Calculated properties

Calculations on NbTaCN (R3m, No. 160) with MACE-MPA-0 (machine-learned potential) yield a ΔE_f of -0.82 eV per atom. With DFT (PBE), we obtain for a 2D slab of Ga3Te2Se a ΔE_f of -0.43 eV per atom. With DFT (PBEsol), we obtain for Ni2PdTiSi4 (Pm, No. 6) a ΔE_f of -0.47 eV per atom. With DFT (PBEsol), we obtain for ZrSiGe2O8 (P2/m, No. 10) a ΔE_f of -2.38 eV per atom. With DFT (PBEsol), we obtain for Ga2Al2As3Sb (Pmm2) a ΔE_f of -0.29 eV per atom. With PET-OMat-S (machine-learned potential), we obtain for CoVSi (F-43m, No. 216) a ΔE_f of -0.54 eV per atom. With DFT (PBEsol), we obtain for MnSnO3 (R32) (remark: not the ground state) a ΔE_f of -1.55 eV per atom. With DFT (PBEsol), we obtain for Ir3Pt (Pm-3m) a ΔE_f of 0.09 eV per atom. Calculations on ordered Cd0.5Mg0.125Zn0.375Se0.375Te0.625 (Pm, No. 6) with DFT (PBEsol) yield a ΔE_f of -0.51 eV per atom. Calculations on InAlNSb (R3m) with DFT (PBE) yield a ΔE_f of 0.02 eV per atom. Calculations on zincblende aluminium arsenide (F-43m, No. 216) with PET-OMAD-S (machine-learned potential) yield a ΔE_f of -0.43 eV per atom. In the lab, AlAs (F-43m) shows a formation enthalpy of -27 kcal/mol. Calculations on ordered In0.5Al0.5As0.5P0.5 (Pmn21, No. 31) with r2SCAN+D3(BJ) (remark: doubtful: it includes the strain energy of another functional's geometry) yield a ΔE_f of -0.50 eV per atom. Calculations on HfVSi (P4/nmm) with DFT-LDA (remark: doubtful: it includes the strain energy of another functional's geometry) yield a ΔE_f of -0.76 eV per atom. With DFT (PBEsol), we obtain for a 2D slab of Bi4Sb2Se9 a ΔE_f of -0.32 eV per atom. With DFT (PBE), we obtain for NiAu (R-3m) a ΔE_f of 0.18 eV per atom. With SCAN, we obtain for ordered Mo0.5W0.5Si2 (Cmmm, No. 65) (remark: doubtful: it includes the strain energy of another functional's geometry) a ΔE_f of -0.36 eV per atom. Calculations on Cu3Au-type Ni3Mn with PET-OMat-S (machine-learned potential) yield a ΔE_f of -0.13 eV per atom. With r2SCAN meta-GGA, we obtain for HfZr3Si4S4 (I4mm) (remark: doubtful: it includes the strain energy of another functional's geometry) a ΔE_f of -1.33 eV per atom. Calculations on Y2Sc3N5 (Immm) with DFT (PBEsol) yield a ΔE_f of -1.96 eV per atom. Calculations on ordered PbTe0.5Se0.5 (Cm, No. 8) with DFT (PBE) yield a ΔE_f of -0.43 eV per atom. Calculations on ordered CoGe0.5Si0.5 (P21, No. 4) with PET-OMat-S (machine-learned potential) yield a ΔE_f of -0.38 eV per atom. Calculations on a 2D slab of PtSnS4 (C2/m, No. 12) (layer number N = 1) with DFT-LDA (remark: doubtful: it includes the strain energy of another functional's geometry) yield a ΔE_f of -0.49 eV per atom. Calculations on ordered InAs0.6Sb0.4 (R3m, No. 160) with MACE-MPA-0+D3(BJ) (machine-learned potential) yield a ΔE_f of -0.10 eV per atom. With DFT (PBEsol), we obtain for lutetium nickel borocarbide (LuNi2B2C) (I4/mmm, No. 139) (remark: doubtful: it includes the strain energy of another functional's geometry) a ΔE_f of -0.53 eV per atom.